DFT results

LuNi2 Laves phase (Fd-3m) | HSE06 (remark: without LO-TO splitting) | highest phonon wavenumber at q = 0 (without LO–TO splitting) 282 cm⁻¹
Au8InSn2 (C2/m) | PBEsol (remark: without LO-TO splitting) | highest phonon wavenumber at q = 0 (without LO–TO splitting) 138 cm⁻¹